DFT results

| crystal | symmetry | method | bare Drude plasma energy [eV] | lowest unscreened intraband plasma energy over electric-field directions [eV] | lowest bulk plasmon energy [eV] | plasmonic figure of merit −ε′/ε″ at 633 nm | opaque-surface solar absorptance α_sol [%] | visible light transmittance of a 10 nm film [%] |
|---|---|---|---|---|---|---|---|---|
| Mg₃CuAl₃Si₂ | P-62m | r²SCAN | 4.44 | 4.35 | 15.33 | 0.08 | 38 | 11 |
| Y5ScRh6 | Cmmm | r²SCAN | 4.53 | 4.37 | 11.37 | 0.51 | 40 | 46 |